| Compound | Symmetry | Case | Theory | Remark | Surface formation energy [J/m^2] |
|---|---|---|---|---|---|
| In2ZnGeN4 | I-42m | (100)-oriented surface, 4.8 Å thick layer | LDA | doubtful: it includes the strain energy of another functional's geometry | 2.62 |
| PrIrGe | Pnma | (010) surface, 4.4 Å film | PET-OMat-S (machine-learned potential) | - | 0.93 |
| Ca2SiS4 | Fddd | (010)-oriented surface, 11.9 Å thick layer | r2SCAN+D3(BJ)-ATM | - | 0.81 |
| Sr2ZnNBi | P21/m | (010) surface, 6.3 Å film | PET-MAD-S 1.6+D3(BJ) (machine-learned potential) | - | 0.92 |
| CoRh4V4 | I4/mmm | (001)-oriented surface, 3.6 Å thick layer | r2SCAN | - | 2.69 |
| Sn2Au3Ge2 | C2/m | (110)-oriented surface, 11.3 Å thick layer | r2SCAN | - | 0.55 |
| Al4RhIr | C2/m | (010)-oriented surface, 3.6 Å thick layer | HSE06 | doubtful: it includes the strain energy of another functional's geometry | 1.92 |
| Sc3AlN4 | Pmmn | (010) surface, 11.1 Å film | PET-OMAD-S (machine-learned potential) | - | 1.20 |